DFT results

With DFT-LDA, we obtain for Hf2ZrBC2 (P3m1, no. 156) a N(E) within ~0.2 eV of EF of 0.242 states/eV per atom.
In experiments on FeTe (P4/nmm), the ordered moment is 2 μB (for Fe, approximate, slightly off-stoichiometric). With DFT (PBEsol), we obtain for FeTe (P63/mmc, no. 194) a N(E) within ~0.2 eV of EF of 1.269 states/eV per atom, an electron spin polarization in an energy window around EF of -61.49 % and a largest on-site spin moment of 2.197 μB.